La2RuIrP2O2 in P-4m2, neutral Ir vacancy, 32-atom cell by GGA-PBEsol -> density of states within about 0.4 eV of the Fermi level 0.181 states/eV per atom
intermetallic ScHf3Ir12 in #123, V_Hf⁰ defect (site 2 of 2), supercell of 32 atoms by GGA-PBEsol -> density of states within about 0.4 eV of the Fermi level 0.851 states/eV per atom
Zr3TaS8 (zirconium tantalum sulfide) in #166 by r2SCAN+D3(BJ) -> density of states within about 0.4 eV of the Fermi level 0.320 states/eV per atom
MnIrPt2 in P4/mmm, Ni substituting for Ir, 1 in 8 by HSE -> density of states within about 0.4 eV of the Fermi level 0.540 states/eV per atom, spin polarisation near the Fermi level -1.45 %, net spin moment of the cell 1.802 μB, largest spin moment on one atom 4.309 μB
Ti3PtC2 (titanium platinum carbide) in #194, N_C defect, 1/16 substitution by GGA-PBEsol -> density of states within about 0.4 eV of the Fermi level 0.544 states/eV per atom
intermetallic PdAu2Cu2Zn2 in #12, In_Zn defect, 1/8 substitution by r²SCAN -> density of states within about 0.4 eV of the Fermi level 0.287 states/eV per atom
Nb2W2S3Se5 in Pm by HISS -> density of states within about 0.4 eV of the Fermi level 0.281 states/eV per atom
SrPdSb in I41md, Ca substituting for Sr, 1 in 10 by HSE -> density of states within about 0.4 eV of the Fermi level 0.355 states/eV per atom
intermetallic NbRhCu4 in #216, Fe_Rh defect, 1/4 substitution by vdW-DF2 -> density of states within about 0.4 eV of the Fermi level 0.496 states/eV per atom, spin polarisation near the Fermi level -16.03 %, net spin moment of the cell 1.086 μB, largest spin moment on one atom 2.193 μB
ZrNi2Si2 in Fmmm by r²SCAN -> density of states within about 0.4 eV of the Fermi level 0.578 states/eV per atom
intermetallic ScZrPd4Ga2 in #187, V_Zr⁰ defect, supercell of 32 atoms by r²SCAN -> density of states within about 0.4 eV of the Fermi level 0.539 states/eV per atom
intermetallic Pt7Ag5 in #12, V_Pt⁰ defect (next to 6 Ag and 6 Pt), supercell of 36 atoms by r²SCAN -> density of states within about 0.4 eV of the Fermi level 0.648 states/eV per atom
C15 TiCo2, As_Ti defect, 1/8 substitution by r²SCAN -> density of states within about 0.4 eV of the Fermi level 1.049 states/eV per atom, spin polarisation near the Fermi level -33.55 %, net spin moment of the cell 17.36 μB, largest spin moment on one atom 1.546 μB
NbNiSi2 (niobium nickel silicide) in #129 by OFR2 -> density of states within about 0.4 eV of the Fermi level 0.528 states/eV per atom, spin polarisation near the Fermi level -8.66 %, largest spin moment on one atom 0.322 μB
Sn5Ge7 (tin germanide) in #143, Bi_Sn defect (next to 1 Ge and 3 Sn), 1/15 substitution by DFT-LDA -> density of states within about 0.4 eV of the Fermi level 0.194 states/eV per atom
intermetallic Mo2Ru4CuAl in #166, V_Mo⁰ defect, supercell of 32 atoms by GGA-PBEsol -> density of states within about 0.4 eV of the Fermi level 0.606 states/eV per atom